Calculated properties

According to PBE0-D3(BJ)//ωB97X-D3(BJ), the gas-phase reaction Zr(N(CH3)2)4 + cyclo[NHSiH2NHSiH2] → Zr(cyclo[NSiH2NHSiH2])(N(CH3)2)3 + HN(CH3)2 (second reactant: a molecular model of a silazane ring of two Si; surface modeled: silicon nitride) (remark: not checked against measurements; a structure keeps a stray imaginary mode) has an enthalpy of activation at 298 K (singlet pathway, from separated reactants) of -15.9 kJ/mol. At the r2SCAN-D4/SMD//B3LYP-D4 with no outer waters level, the aqueous conversion of [Cu(C3H2O4)(OH)(H2O)2]⁻ (square pyramidal, doublet, ligand bound by 2 carboxyl O) to [Cu(C3H2O4)(OH)(H2O)3]⁻ (square pyramidal, doublet, ligand bound by 1 carboxyl O) (balanced by liquid water; ligand, in any protonation state: malonate) (remark: not checked against measurements) shows a ΔG° at 25 °C of 24.8 kJ/mol. At the r2SCAN on PBEsol geometries level, W-site Ir impurity at the screw dislocation (b = 1/2⟨111⟩) in W [No. 229] (Burgers vector 1/2⟨111⟩, line along ⟨111⟩, one defect per 8.2 Å of line) (remark: this method missed its lab check) shows a defect–dislocation interaction energy, with attraction counted as positive of 1.08 eV. At the HSE06 on r2SCAN geometries level, a lattice Si atom given an initial recoil energy in Si [No. 227] (bonded to 4 Si, 144-atom cell at 0 K, kicked along [0.78 0.26 1], 25° from pointing at a bonded neighbour, on a line that passes 0.9 Å from the Si atom 3.7 Å ahead, one trajectory after a recoil of 20.6 eV) (remark: not checked against measurements) shows a max. PE over trajectory frames (perfect lattice taken as zero) of 18.60 eV. According to TASK on r2SCAN geometries, InGaZnO₄ in the R3m structure with 11.1% Ti occupancy of the In positions (dopant density 1.4×10²¹ cm⁻³) (crystal with Ga and Zn in separate layers, periodic array of neutral dopants, at the undoped r2SCAN lattice, no spin-orbit coupling) (remark: the same calculation in HSE06 missed its lab check; dopant states pin the Fermi level, so the carrier count is an estimate) has a rigid-band optical mass m*_opt along c of the undoped crystal at matched electron density of 0.351 m_0 and a Drude effective mass transverse to the c axis of the dopant-free host with the same number of electrons in rigid bands of 0.345 m_0. At the rev-vdW-DF2//r2SCAN+rVV10 level, the reaction SiH4(g) + Cl* → H* + SiH3Cl(g) (exchange with a surface group; the two bonds swap partners) at a surface Ge atom on Cl-passivated Ge(001)-(2×1) (2.56 nm² cell) (remark: not checked against measurements) shows an E_ads of the unreacted molecule (negative = bound) of -0.10 eV, an overall reaction energy, from separated reactants to separated products of -0.17 eV, a reaction energy to the adsorbed product state, referenced to the separated reactants, before desorption of -0.26 eV and an E_des of the gaseous product of 0.09 eV. According to ωB97M-V//ωB97X-D3(BJ), the ligand-exchange pathway from IrH(CO)₄ + SiH₂Cl₂ to IrCl(CO)₄ + SiH₃Cl in the gas phase (remark: not checked against measurements; part of the path wasn't followed, so the barrier may be higher) has an enthalpy of activation at 298 K (singlet pathway, from separated reactants) of 170.5 kJ/mol. At the HSE06 on r2SCAN+rVV10 geometries level, neodymium-doped AlN, hexagonal BN-like polymorph with planarity enforced, 8.33% cation-site doping (stress-free, one quasi-random Al44Nd4N48 cell) (remark: this method missed its lab check; 4f levels left out) shows a calculated E_gap (counting any defect levels) of 3.54 eV. According to DD-r2SCAN, the point defect Hᵢ in monoclinic ZrO₂ (net spin 1 μB at charge 0 and 0 μB at charge -1, in a metastable form at charge 0) (remark: one charge is never the lowest (negative U); the host also self-traps holes; such values missed their lab check) has a vertical emission energy for radiative hole capture at charge state -1 of 1.33 eV and a vertical photoionisation energy for hole release from charge state 0 of 4.99 eV. At the DFT-LDA level, wurtzite-structure GaN with 33.3% of its cation sites occupied by Y ((0001) film at -1% biaxial strain, one quasi-random Ga32Y16N48 cell, uniform polarization reversal through the layered hexagonal structure) (remark: the same calculation in r2SCAN+rVV10 missed its lab check; real films switch at far lower fields) shows an ideal coercive field from the steepest point of the switching energy profile, forward of 30.7 MV/cm and an ideal coercive field from the steepest point of the switching energy profile, backward of 31.9 MV/cm. According to PBE0-D3(BJ), the gas-phase reaction Ti(NMe2)2 → Ti(NMe2) + NMe2 has a reactant Ti-N distance to the leaving group of 1.898 Å, a summed Wiberg-Mayer bond order to the departing ligand of 0.97, a relaxed force constant of the bond that breaks of 289 N/m, a Bader charge of the leaving ligand in the reactant of -0.61 e and an electronic dissociation energy with fragments kept at their geometries in the reactant of 348 kJ/mol. According to PBE0-D3(BJ)//ωB97X-D3(BJ), the gas-phase reaction HfCl4 + Si(OH)(OSiH3)3 → Hf(OSi(OSiH3)3)Cl3 + HCl (second reactant: a molecular model of a lone silanol; surface modeled: silica) (remark: not checked against measurements; the saddle lies below the separated products; another of the model's groups binds in the highest saddle, which may lie too low) has an enthalpy of activation at 298 K (singlet pathway, from separated reactants) of -26.2 kJ/mol.